Simulation summary

1. (021)-oriented CaPb2O5 surface (C2/c, No. 15): r²SCAN+rVV10 surface energy γ 0.89 J/m2
2. (110)-oriented PaOs3B surface (Pm-3m, No. 221): DFT-r2SCAN surface energy γ 2.70 J/m2
3. Hf2GaSb3 (P-4m2), (001) surface: DFT-PBE surface energy γ 0.77 J/m2
4. BaNiS2 (P4/nmm), (112) surface, no spin: DFT-PBE surface energy γ 0.36 J/m2
5. YAgSn (P63mc), (10-13) surface: DFT-r2SCAN surface energy γ 1.20 J/m2
6. (0001)-oriented CsCaAs surface (P63/mmc, No. 194): r²SCAN+rVV10 (remark: may be polar) surface energy γ 0.43 J/m2
7. (211)-oriented La2Pt2In surface (P4/mbm, No. 127): DFT-r2SCAN surface energy γ 0.96 J/m2
8. SrRu2Si2 (I4/mmm), (001) surface: DFT-PBE surface energy γ 1.01 J/m2
9. (210)-oriented RaCuSi surface (P213, No. 198): DFT-r2SCAN surface energy γ 0.60 J/m2
10. PbZn2SnO6 (R-3), (0001) surface: r²SCAN+rVV10 surface energy γ 0.70 J/m2
11. (010)-oriented CeOs2RhB2 surface (Cmmm, No. 65), alternative slab cut: DFT-r2SCAN surface energy γ 2.22 J/m2
12. (107)-oriented RhPt5Sn2 surface (I4mm, No. 107): DFT-r2SCAN surface energy γ 1.70 J/m2